Calculated properties

[MACE-MPA-0 (machine-learned potential)] TiO2-II (Pbcn), (010) surface, 5.5 Å film: surface energy = 0.68 J/m2; vs measured: TiO2 (rutile, P42/mnm): mean surface energy = 2.2 J/m² (anhydrous surface)
[PBEsol] C₂TaTi (R3̄m, No. 166), (101̄0) surface, slab thickness = 3.6 Å: surface energy = 3.26 J/m2
[PBE] LiMgPdHg (F-43m), (110) surface, 9.2 Å film: surface energy = 0.83 J/m2
[PET-OMAD-S (machine-learned potential)] tantalum monoboride (TaB) (Fm3̄m, No. 225), (110) surface, slab thickness = 11.4 Å: surface energy = 4.09 J/m2
[PBEsol] As₂CaPd₂ (I4/mmm, No. 139), (100) surface, slab thickness = 6.4 Å: surface energy = 0.94 J/m2
[PBEsol] calcium fluoride (CaF₂) (Pnma, No. 62), (010) surface, slab thickness = 7.1 Å: surface energy = 0.57 J/m2; vs measured: CaF2 (Fm-3m): surface energy = 0.45 J/m² (experimental)
[PET-OMAD-S (machine-learned potential)] B1 yttrium monoselenide, (001) surface, slab thickness = 14.2 Å: surface energy = 0.49 J/m2
[PBEsol] fluorite-type PtAl2 (Fm-3m), (110) surface, 8.3 Å film: surface energy = 1.51 J/m2
[PET-OMat-S (machine-learned potential)] ordered Rb₀.₅K₀.₅Cl (P4/mmm, No. 123), (110) surface, slab thickness = 9.8 Å: surface energy = 0.10 J/m2
[PBEsol] full-Heusler AlMn₂V, (110) surface, slab thickness = 4.1 Å (remark: doubtful): surface energy = 2.60 J/m2
[SevenNet-0 (machine-learned potential)] CdSr (Pm3̄m, No. 221), (110) surface, slab thickness = 11.2 Å: surface energy = 0.25 J/m2
[PBE] HfWO4 (P21), (100) surface, 9.8 Å film (remark: doubtful: it includes the strain energy of another functional's geometry): surface energy = 1.07 J/m2